compound	case	functional	remark	result
gaseous CoI3	name: cobalt triiodide	CCSD(T)//ωB97X-D3(BJ)	not checked against measurements; not a one-electron transition, so may not be a spectrum's first strong band; probably a little low, as the bonds to iodine come out too short	VEA 3.99 eV; negative-ion vertical detachment energy 4.40 eV
amorphous SiO₂ with 4.1 OH/nm²	band of the rock of CH3 bonded to N (mixed with the antisymmetric deformation of CH3 bonded to N; the highest in wavenumber of 4 such; one mode per cell) at the reacting site after the step O-H* + O-Hf(C5H5)(NMe2)2* → (O)2Hf(C5H5)(NMe2)* + HNMe2 (earlier: HfCp(NMe2)3 binds at O-H and loses NMe2 as HNMe2), 1.5 nm² cell	r2SCAN+rVV10	such values missed their lab check in r2SCAN+rVV10; one small patch, and a learned potential made the glass; the product may have lower forms	harmonic vibrational wavenumber ν̃ 1261 cm-1